DLPNO-CCSD(T)/CBS//B3LYP-D4 plus ωB97M-V/SMD solvation gives the aqueous cleavage of the Si-Br bond of SiH2(SiH3)-Br (a cluster model of silicon after a halogen's etch) by OH⁻ (3 further explicit waters, etchant at 1 mol/L, direct path with no adduct) (remark: this method missed its lab check; rough, as its top isn't a saddle) a largest free energy barrier at 25 °C measured from the reactants or any preceding minimum of 33.9 kJ/mol and a log10 of the Eyring rate constant per bond (s⁻¹) at 25 °C and 1 M etchant of 6.9.
r2SCAN-D4/SMD//B3LYP-D4 gives the aqueous cleavage of the Si-N bond of Si(OSiH3)3-NHSiH3 (a cluster model of silicon oxynitride) by water (3 further explicit waters, in pure water, associative path) (remark: this method missed its lab check; ωB97M-V's Si-N barriers are far below those from measured etch rates) a largest free energy barrier at 25 °C measured from the reactants or any preceding minimum of 70.0 kJ/mol and a common logarithm of the transition-state theory (TST) rate per bond per second in pure water at 25 °C of 0.5.
LC-ωPBE-D3(BJ)/SMD//B3LYP-D4 predicts that Si-O bond breaking by H2O in the water-solvated SiF3-OSiH3 cluster model of SiO2 (+3 explicit H2O, pure H2O, associative, not the lowest path found) (remark: this method missed its lab check) has a largest free energy barrier at 25 °C measured from the reactants or any preceding minimum of 35.2 kJ/mol.
LC-ωPBE-D3(BJ)/SMD//B3LYP-D4 predicts that the aqueous cleavage of the Si-Si bond of SiH2(OH)-SiH2PH2 (a cluster model of phosphorus-doped silicon) by HF2⁻ (3 additional explicit waters, etchant concentration 1 mol/L, associative mechanism, alternative to the lowest-energy path located) (remark: this method missed its lab check) has a largest free energy barrier at 25 °C measured from the reactants or any preceding minimum of 92.1 kJ/mol.
r2SCAN-D4/SMD//B3LYP-D4 gives the aqueous oxidation of the Si-Si bond of SiH3-SiH3 (a cluster model of silicon) by H2O2 with NH3 (3 further explicit waters, etchant at 1 mol/L, its parts already together, an alternative to the lowest path found, multistep oxidation) (remark: this method missed its lab check) a largest free energy barrier at 25 °C measured from the reactants or any preceding minimum of 56.5 kJ/mol.
ωB97M-V/C-PCM//B3LYP-D4 gives F⁻-induced Ge–H bond scission in the SiGe model cluster GeH(SiH3)(OH)–H in water (3 additional explicit waters, etchant concentration 1 mol/L, associative mechanism, alternative to the lowest-energy path located) (remark: this method missed its lab check; rough, as a constrained structure stands in for a saddle; ωB97M-V's barriers for Ge and SiGe are far above those from measured etch rates) a largest free energy barrier at 25 °C measured from the reactants or any preceding minimum of 138.3 kJ/mol.
ωB97M-V/SMD//B3LYP-D4 gives the aqueous cleavage of the Si-O bond of Si(OH)2-O in the ring Si(OH)2O(SiH2O)4 (a cluster model of SiO2) by HF with H3O⁺ (3 more waters included explicitly, 1 mol dm⁻³ etchant with its components already associated, proceeds associatively) (remark: this method missed its lab check) a largest free energy barrier at 25 °C measured from the reactants or any preceding minimum of 61.5 kJ/mol and a log₁₀(k_TST/s⁻¹) per bond (25 °C, [preassociated etchant] = 1 M) of 2.0.
PBE0-D3(BJ)/SMD//B3LYP-D4 gives the hydrolysis of the Si-Si bond in Si(OH)3-SiH3 (a cluster model of silicon) in aqueous solution (+4 explicit H2O, pure H2O, associative, not the lowest path found) (remark: this method missed its lab check) a largest free energy barrier at 25 °C measured from the reactants or any preceding minimum of 92.0 kJ/mol.